Computed values

DFT (r2SCAN) predicts that a substitutional scandium impurity at the hafnium site in Hf$_{2}$TaRu (P4/mmm, #123) (1 of 16 replaced) has a N(E) within ~0.4 eV of E$_{F}$ of 0.795 states/eV per atom.
PET-OMat-S (machine-learned potential) gives Pt3PdNi2Si6 (Pmm2) an incompressibility of 164 GPa.